| compound | space group | functional | modulus of rigidity (G) [GPa] | Young's modulus (Y) [GPa] | experiment |
|---|---|---|---|---|---|
| rock-salt NaBr | Fm-3m | r2SCAN | 14 | 34 | shear modulus = 12 GPa (polycrystal, 298 K), Young's modulus = 30 GPa (polycrystal, 298 K) |
| Cs2SiF6 | Fm-3m | r2SCAN | 7 | 19 | - |
| Mg6Ni | P-1 | r2SCAN | 30 | 73 | - |
| V6IrSi | Pm-3 | r2SCAN | 113 | 291 | - |
| O6 Ti1 V2 | No. 8 | r²SCAN+U | 79 | 202 | - |
| Ag2CdSiO4 | I-4 | r²SCAN+rVV10 | 18 | 51 | - |
| LiSbS2 | C2/c | r2SCAN | 17 | 43 | - |
| Ta2NbRe | Fm-3m | r2SCAN | 74 | 202 | - |
| Ga1 Ti3 Zn2 | No. 65 | r2SCAN | 65 | 165 | - |
| Mg1 Se3 Zn2 | No. 9 | r²SCAN+rVV10 | 24 | 64 | - |
| LaNi4Ga | P-6m2 | r2SCAN | 57 | 150 | - |
| Be4 Ru1 V1 | No. 216 | r2SCAN | 175 | 406 | - |
| CaSeO4 (calcium selenate) | No. 62 | r2SCAN | 25 | 62 | - |
| Dy1 Ga1 Ni1 | No. 62 | r2SCAN | 26.6 | 73 | - |
| Co2Al9 | P21/c | r2SCAN | 83 | 201 | - |
| H2 Na1 Pd3 | No. 65 | LDA | 47 | 127 | - |
| Nb1 O12 Ti5 | No. 12 | r2SCAN | 112 | 288 | - |
| Au (gold) | No. 225 | r2SCAN | 18 | 52 | shear modulus = 27 GPa (polycrystal, pure, annealed), Young's modulus = 81 GPa (fcc) |
| Ni6 O7 | No. 2 | r2SCAN | 89 | 229 | - |
| PbGa2Br4 | Cmmm | r²SCAN+rVV10 | 7 | 18 | - |
| Rb2CdGeTe4 | I-42m | r²SCAN+rVV10 | 12 | 29 | - |
| B2 Ba2 Ca1 O6 | No. 12 | r2SCAN | 38 | 99 | - |
| C3 O2 Zr6 | No. 12 | r2SCAN | 117 | 292 | - |
| O32 V25 | No. 1 | r²SCAN+U | 88.3 | 227 | - |
| K1 N3 Si2 | No. 36 | r2SCAN | 134 | 328 | - |
| CuGaSnSe4 | I-4 | r2SCAN | 23 | 58 | - |
| Co1 Cu1 Sn2 Zr2 | No. 156 | r2SCAN | 69 | 173 | - |
| HfZrO4 | P21/c | r2SCAN | 104 | 269 | - |
| As1 In1 O3 | No. 62 | r2SCAN | 61 | 157 | - |
| In3 S1 | No. 166 | r²SCAN+rVV10 | 20 | 51 | - |
| Hf1 Mg1 N2 | No. 141 | r2SCAN | 158 | 377 | - |
| Co1 K4 Mo3 O12 | No. 2 | r²SCAN+U | 13 | 35 | - |